First-principles data

Compound & Space group & Functional & Magnetisation μ$_{0M}$ [T] \\
\hline
Pu$_3$TlCs$_4$O$_{12}$ & I4/mmm & r²SCAN+U & 0.096 \\